Calculated properties

At the hybrid DFT (HSE06) level, Mg on Y's site in rhombohedral YOF [R-3m] (remark: this charge state isn't settled) shows a d_NN(Mg–F) at q = +3 of 1.98 angstrom and a magnesium displacement from the lattice site in the +3 charge state of 0.66 angstrom.
At the DD-RSH-CAM level, the Mg_i defect in α-CaF2 shows a d_NN(Mg–F) at q = +2 of 2.10 angstrom.
At the hybrid DFT (HSE06) level, the Mg_Al defect in alpha-AlF3 [#167] shows a d_NN(Mg–F) at q = +1 of 1.79 angstrom, a magnesium displacement from the lattice site in the +1 charge state of 0.50 angstrom, a d_NN(Mg–F) at q = 0 of 1.84 angstrom, a magnesium displacement from the lattice site in the 0 charge state of 0.27 angstrom, a d_NN(Mg–F) at q = -1 of 1.93 angstrom and a magnesium displacement from the lattice site in the -1 charge state of 0.00 angstrom.